First-principles data

Crystal	Symmetry	Functional	Energy of formation [eV/atom]
intermetallic Rh3PtSn4	#6	r2SCAN	-0.5
intermetallic Sc6HfAl	#123	r2SCAN	0.0
silver copper platinum oxide Ag2CuPt2O6	#12	r2SCAN+U	-0.6
intermetallic LaY2Bi3	#71	r2SCAN+rVV10	-1.2
Na3Nd3ZrSe8	R-3m	r2SCAN+rVV10	-1.9
Cu5P	C2/m	r2SCAN	0.0
platinum vanadium telluride PtV2Te6	#12	r2SCAN+rVV10	-0.4
iron rhodium selenide FeRh2Se4	#8	r2SCAN	-0.4
actinium uranium sulfide AcUS4	#15	r2SCAN+rVV10	-1.9
C14H22I2N2O4PtS2	#2	r2SCAN+rVV10	-0.2
potassium manganese neptunium oxide K4MnNp3O12	#229	r2SCAN+U	-2.7
KCmS4	#125	r2SCAN	-1.4
rubidium cobalt bromide Rb2CoBr5	#47	r2SCAN+U+rVV10	-1.2
ClHgPo	#12	r2SCAN+rVV10	-0.5
C7H8N4	#18	r2SCAN+rVV10	0.0
intermetallic Mg4PtZn3	#123	r2SCAN	-0.3